Simulation summary

Crystal & Case & Theory & Remark & Result \\
\hline
α-Al2O3 with a hydroxylated (1-102) facet carrying terminal OH at 4.1 nm⁻² and bridged OH at 4.1 nm⁻² & Br atom (bonded to Al of the surface; accepting an H bond from O) of reacted HBr (split into Br (on Al) and H (on O)), 0.82 nm⁻² coverage & PBEsol ΔSCF on r2SCAN+rVV10 geometries & not checked against measurements; other products may be lower & core-level Br 3d5/2 binding-energy shift (relative to Br bonded to H in gaseous HBr) -3.63 eV \\
bare Pnma-NiSi(010) (shortest cell edge along b) & Br atom (in Br3Ti; bonded to Ti, and to Ni of the surface; one of 2 alike) of reacted TiBr4 (split into Br3Ti (on Ni and Si) and Br (on Si)), 0.89 nm⁻² coverage & RPBE ΔSCF on r2SCAN+rVV10 geometries & not checked against measurements; the thin slab distorts; the surface is metastable, as it has a lower form; other products may be lower & core-level Br 3d5/2 binding-energy shift (relative to Br bonded to Ti in gaseous TiBr4, after adding the adsorbate-free surface's work function) -2.39 eV \\
β-Si3N4(0001) with 6.0 Si-H and 6.0 NH per nm² & Br atom (no bond to the surface; accepting 3 H bonds from N) of reacted HBr (split into Br (with no bond to the surface) and H (on N)), 0.67 nm⁻² coverage & HSE06 ΔSCF on r2SCAN+rVV10 geometries & not checked against measurements; other products may be lower & core-level Br 3d5/2 binding-energy shift (relative to Br bonded to H in gaseous HBr) -5.95 eV \\
Ir(111) surface with a 1/4 ML (2×2) oxygen overlayer in fcc hollow sites & Br atom (in Br3Ti; bonded to Ti, and to Ir of the surface; one of 2 alike) of reacted TiBr4 (split into Br3Ti (on Ir and O) and Br (on Ir)), 0.98 nm⁻² coverage & PBEsol ΔSCF on r2SCAN+rVV10 geometries & not checked against measurements; other products may be lower & core-level Br 3d5/2 binding-energy shift (relative to Br bonded to Ti in gaseous TiBr4, after adding the adsorbate-free surface's work function) -2.03 eV \\